Simulation summary

According to r2SCAN ΔSCF on r2SCAN+rVV10 geometries, a surface Al atom (bonded to 3 O, and to C of the adsorbate; 0.2 Å below the adsorbate-free surface's top heavy atom) beside reacted AlMe2Cl (split into C2H6Al (on Al and O) and Cl (on Al)) on bare amorphous Al2O3 substrate (coverage 0.90 per nm²) (remark: its lab check passed, but had no case like this; one small patch, and a learned potential made the glass; other products may be lower) has a XPS chemical shift of Al 2p3/2 from the substrate component of 0.31 eV, an initial-state term of ΔEB(Al 2p3/2) relative to the substrate line of 0.12 eV and an Al 2p3/2 core-level shift from the substrate line (final-state part only) of 0.19 eV.

At the RPBE ΔSCF on r2SCAN+rVV10 geometries level, a surface Al atom (bonded to 6 Ru and Al, and to F of the adsorbate; 0.2 Å above the adsorbate-free surface's top heavy atom; one of 2 alike) beside intact adsorbed WF6 on bare RuAl(110) (coverage 1.00 per nm²) (remark: its lab check passed, but had no case like this; partly dissociated, with a bond stretched by over 18%; at best metastable, as a reacted form is lower) shows a XPS chemical shift of Al 2p3/2 from the substrate component of 0.77 eV.